Calculated properties

compound; space group; case; lab value; functional; remark; surface formation energy [J/m2]
theta-Al2O3 (100) surface; -; film 5.8 angstroms in thickness; Al2O3 (phase not stated): mean surface energy = 0.905 J/m² (face); rigid-ion Morse (force field); -; 1.70
monoclinic Mo3Ag2 (100) surface; C2/m, No. 12; film 13.6 angstroms in thickness; -; PET-OMAD-S (machine-learned potential); -; 2.62
trigonal MgZnSSe (11-20) surface; P3m1, No. 156; film 6.1 angstroms in thickness; -; SCAN; doubtful: it includes the strain energy of another functional's geometry; 0.54
tetragonal Fe2CoNi2 (110) surface; I4/mmm, No. 139; film 5.2 angstroms in thickness; -; MACE-MPA-0 (machine-learned potential); -; 2.37
trigonal InGaSbAs (11-20) surface; P3m1, No. 156; film 4.2 angstroms in thickness; -; MACE-MPA-0 (machine-learned potential); -; 0.29
hexagonal TiSiC2 (11-20) surface; P63mc, No. 186; film 8.0 angstroms in thickness; -; PET-OMAD-S (machine-learned potential); -; 1.91
Ti4MoN5; C2/m; (100) surface, 8.6 Å film; -; DFT (PBEsol); -; 2.96
tetragonal RuIr (110) surface; P4/mmm, No. 123; film 5.7 angstroms in thickness; -; DFT (LDA); doubtful: it includes the strain energy of another functional's geometry; 3.74
tetragonal SrCu2S2 (101) surface; I4/mmm, No. 139; film 10.7 angstroms in thickness; -; DFT (PBEsol); -; 0.65
trigonal Li2SnN2 (11-20) surface; P-3m1, No. 164; film 6.5 angstroms in thickness; -; PBE+D3(BJ); doubtful: it includes the strain energy of another functional's geometry; 1.84
hexagonal WP (10-10) surface; P63mc, No. 186; film 5.2 angstroms in thickness; -; WC; doubtful: it includes the strain energy of another functional's geometry; 1.30
SrAl2Si2; P-3m1; (11-20) surface, 8.4 Å film; -; DFT (r2SCAN); doubtful: it includes the strain energy of another functional's geometry; 0.86
KAgTe; P4/nmm; (100) surface, 7.1 Å film; -; PET-OMAD-S (machine-learned potential); -; 0.28
L12 HfAl3; Pm-3m; (111) surface, 7.0 Å film; -; PET-OMAD-S (machine-learned potential); -; 1.25
monoclinic Al6As2PSb3 (010) surface; Cm, No. 8; film 6.2 angstroms in thickness; -; MACE-MPA-0 (machine-learned potential); -; 0.50
Cu2Sb; P4/nmm; (100) surface, 4.0 Å film; -; PET-OMat-S (machine-learned potential); -; 0.79